DFT results

rhombohedral PbSnTe2 (space group #166), (10-11) face, a half layer of Sn termination above Te | r2SCAN+rVV10 | surface energy σ: 0.40 J/m2